Compound  System  Functional  Remark  Result
Zn and Si co-doped wurtzite GaN (16.7% and 16.7% of cation sites, respectively)  (0001) film, +2% biaxial strain, one Ga32Zn8Si8N48 SQS, lowest-barrier unconstrained switching path found, 48 f.u.  r2SCAN+rVV10  not checked against measurements  switching barrier 99.3 meV per formula unit
wurtzite ZnO with zirconium substituted on 4.17% of cation sites and a compensating cation-vacancy concentration of 4.17% of cation sites  zero external stress, single Zn44Zr2O48 SQS cell, lowest-lying free (unconstrained) switching path found, 48-f.u. cell  DFT-PBEsol  not checked against measurements  switching barrier 58.4 meV per formula unit
HfO2:N,F in the polar Pca21 orthorhombic phase, 3.12% N and 3.12% F anion-site substitution  stress-free Hf32O60N2F2 supercell, lowest-barrier unconstrained polarization reversal pathway found in 32 f.u.  HSE06 on r2SCAN+rVV10 geometries  not checked against measurements  switching barrier 70.8 meV per formula unit
polar o-HfO2 with 12.5% of the cations replaced by Ti  (001) film, -2% biaxial strain, one Hf28Ti4O64 SQS, lowest-barrier unconstrained switching path found, 32 f.u.  r2SCAN+rVV10  not checked against measurements; the path passes a structure below both polar states  switching barrier 23.8 meV per formula unit
wurtzite Al0.75Sc0.25N with Ca on 8.33% of the cation sites and Hf on 8.33% of the cation sites  stress-free, one quasi-random Al28Sc12Hf4Ca4N48 cell, uniform polarization reversal through the layered hexagonal structure  HSE06 on r2SCAN+rVV10 geometries  not checked against measurements  switching barrier 78.8 meV per formula unit
polar o-Hf0.5Zr0.5O2 with 12.5% of the cations replaced by Ti  uniform cation-plane-crossing switching path through Pbcm (oxygen crosses), (001) film, ε_biax = 0%, one quasirandom Hf14Zr14Ti4O64 cell  DFT (LDA)  not checked against measurements  switching barrier 118.7 meV per formula unit; energy of the reversed state relative to the start, with the dopants left in place 0.3 meV per formula unit; spontaneous polarization (half the charge switched along c) 67.3 μC/cm²
Mg and Ge co-doped wurtzite GaN (25% and 25% of cation sites, respectively)  zero stress, single Ga24Mg12Ge12N48 SQS, homogeneous polarization switching via the nonpolar h-BN-like phase  DFT-PBEsol  not checked against measurements  switching barrier 351.0 meV per formula unit; energy of the reversed state relative to the start, with the dopants left in place 14.9 meV per formula unit; spontaneous polarization (half the charge switched along c) 129.5 μC/cm²
O-deficient orthorhombic Pca2_1 HfO2 with uncompensated vacancies on 3.12% of the O sites  (001) orientation, +2% equibiaxial strain, Hf32O62 simulation cell, homogeneous P reversal via Pbcm, O traversing the metal-ion planes  DFT-r2SCAN  not checked against measurements  switching barrier 163.1 meV per formula unit; energy of the reversed state relative to the start, with the dopants left in place 0.0 meV per formula unit; spontaneous polarization (half the charge switched along c) 70.9 μC/cm²
wurtzite AlN with Ca on 16.7% of the cation sites and Si on 16.7% of the cation sites  (0001) film at -1% biaxial strain, one quasi-random Al32Ca8Si8N48 cell, uniform polarization reversal through the layered hexagonal structure  DFT (LDA)  not checked against measurements  switching barrier 509.5 meV per formula unit; energy of the reversed state relative to the start, with the dopants left in place -9.7 meV per formula unit; spontaneous polarization (half the charge switched along c) 133.5 μC/cm²
polar orthorhombic (Pca21) HfO2 with Sr on 6.25% of the cation sites and W on 6.25% of the cation sites  stress-free, one quasi-random Hf28Sr2W2O64 cell, lowest unconstrained path found for polarization reversal in 32 formula units  DFT-PBEsol  not checked against measurements; the saddle is unconfirmed  switching barrier 20.4 meV per formula unit
polar orthorhombic ZrO2 (space group Pca2₁)  (011) orientation, 0% biaxial strain, uniform P reversal, +P → tetragonal → -P  DFT (LDA)  not checked against measurements  switching barrier 41.8 meV per formula unit; spontaneous polarization (half the charge switched along c) 56.4 μC/cm²
polar orthorhombic (Pca21) ZrO2 with Se on 1.56% of the anion sites  stress-free, Zr32O63Se cell, uniform polarization reversal with the polar and spacer layers swapping roles  r2SCAN+rVV10  not checked against measurements  switching barrier 53.5 meV per formula unit; energy of the reversed state relative to the start, with the dopants left in place 25.9 meV per formula unit; spontaneous polarization (half the charge switched along c) 51.9 μC/cm²
polar orthorhombic (Pca21) ZrO2 with La on 6.25% of the cation sites and compensating vacancies on 1.56% of the O sites  Zr30La2O63 SQS (one configuration), (001) film strained biaxially by +1%, collective polarization reversal, o-t-o path  HSE06 on r2SCAN+rVV10 geometries  not checked against measurements; the tetragonal structure is distorted  switching barrier 37.6 meV per formula unit
polar o-ZrO2 with 12.5% of the cations replaced by Ti  uniform cation-plane-crossing switching path through Pbcm (oxygen crosses), (001) film, ε_biax = 0%, one quasirandom Zr28Ti4O64 cell  DFT-PBEsol  not checked against measurements  switching barrier 109.0 meV per formula unit; energy of the reversed state relative to the start, with the dopants left in place 0.2 meV per formula unit; spontaneous polarization (half the charge switched along c) 69.8 μC/cm²
Zn and Sn co-doped wurtzite GaN (25% and 25% of cation sites, respectively)  zero external stress, single Ga24Zn12Sn12N48 SQS cell, lowest-lying free (unconstrained) switching path found, 48-f.u. cell  DFT-r2SCAN  not checked against measurements  switching barrier 98.7 meV per formula unit
Li and Ta co-doped wurtzite GaN (4.17% and 4.17% of cation sites, respectively)  zero stress, single Ga44Li2Ta2N48 SQS, homogeneous polarization switching via the nonpolar h-BN-like phase  r2SCAN+rVV10  not checked against measurements  switching barrier 384.8 meV per formula unit; energy of the reversed state relative to the start, with the dopants left in place 2.8 meV per formula unit; spontaneous polarization (half the charge switched along c) 132.2 μC/cm²
polar orthorhombic (Pca21) HfO2 with Y on 6.25% of the cation sites and compensating vacancies on 1.56% of the O sites  (001) film, -3% biaxial strain, one Hf30Y2O63 SQS, lowest-barrier unconstrained switching path found, 32 f.u.  HSE06 on r2SCAN+rVV10 geometries  not checked against measurements; the path passes a structure below both polar states  switching barrier 27.8 meV per formula unit
Mg and Si co-doped wurtzite GaN (8.33% and 8.33% of cation sites, respectively)  (0001) film, -2% biaxial strain, Ga40Mg4Si4N48 SQS cell, homogeneous polarization switching via the h-BN-like structure  DFT (LDA)  not checked against measurements  switching barrier 650.2 meV per formula unit; energy of the reversed state relative to the start, with the dopants left in place 2.1 meV per formula unit; spontaneous polarization (half the charge switched along c) 146.0 μC/cm²
polar orthorhombic (Pca21) HfO2 with Sc on 6.25% of the cation sites and compensating vacancies on 1.56% of the O sites  Hf30Sc2O63 SQS (one configuration), (111) film strained biaxially by -1%, collective polarization reversal, o-t-o path  DFT-r2SCAN  not checked against measurements  switching barrier 64.9 meV per formula unit; energy of the reversed state relative to the start, with the dopants left in place 4.6 meV per formula unit; spontaneous polarization (half the charge switched along c) 50.5 μC/cm²
Cd-substituted wurtzite ZnO (25% cation-site substitution)  (0001) film, -1% biaxial strain, Zn36Cd12O48 SQS cell, homogeneous polarization switching via the h-BN-like structure  HSE06 on r2SCAN+rVV10 geometries  not checked against measurements  switching barrier 346.2 meV per formula unit
polar orthorhombic (Pca21) ZrO2 with Al on 6.25% of the cation sites and compensating vacancies on 1.56% of the O sites, with the dopants filling adjacent cation planes in turn, normal to the polar phase's b axis  stress-free Zr30Al2O63 supercell, lowest-barrier unconstrained polarization reversal pathway found in 32 f.u.  r2SCAN+rVV10  not checked against measurements  switching barrier 6.4 meV per formula unit
wurtzite ZnO with Ga on 12.5% of the cation sites and compensating vacancies on 6.25% of the cation sites  stress-free, one quasi-random Zn39Ga6O48 cell, lowest unconstrained path found for polarization reversal in 48 formula units  r2SCAN+rVV10  not checked against measurements  switching barrier 51.8 meV per formula unit
polar Pca2₁ phase of Hf0.5Zr0.5O2 with 9.38 cat.% Sc and 9.38 cat.% P  σ = 0, Hf13Zr13Sc3P3O64 SQS (one configuration), homogeneous P reversal through Pbcm, O anions traversing the metal planes  DFT-PBEsol  not checked against measurements  switching barrier 147.3 meV per formula unit; energy of the reversed state relative to the start, with the dopants left in place -1.2 meV per formula unit; spontaneous polarization (half the charge switched along c) 83.7 μC/cm²
polar orthorhombic (Pca21) ZrO2 with Sr on 6.25% of the cation sites and Ta on 12.5% of the cation sites  stress-free, one quasi-random Zr26Ta4Sr2O64 cell, uniform polarization reversal through the tetragonal structure  DFT (LDA)  not checked against measurements; probably an upper bound; the tetragonal structure is distorted  switching barrier 27.6 meV per formula unit
Dy-substituted wurtzite AlN (25% cation-site substitution)  zero stress, single Al36Dy12N48 SQS, homogeneous polarization switching via the nonpolar h-BN-like phase  DFT (LDA)  not checked against measurements  switching barrier 206.5 meV per formula unit; energy of the reversed state relative to the start, with the dopants left in place 10.0 meV per formula unit; spontaneous polarization (half the charge switched along c) 114.3 μC/cm²